Crystal, Symmetry, Method, Result
ordered Cs0.5K0.5InO, Cm, DFT (r2SCAN), lowest optical phonon at the zone centre (negative if imaginary) 54.21 cm⁻¹
Al2ZrO5, Cmcm, r2SCAN+D3(BJ), lowest optical phonon at the zone centre (negative if imaginary) 14.73 cm⁻¹; mean electronic relative permittivity 3.441; long-wavelength refractive index (mean over directions) 1.855
CaMgTe2, R-3m, MACE-MPA-0 (machine-learned potential), lowest optical phonon at the zone centre (negative if imaginary) 72.65 cm⁻¹
NiCu2Si, I4/mmm, vdW-DF3-opt2, lowest optical phonon at the zone centre (negative if imaginary) 137.8 cm⁻¹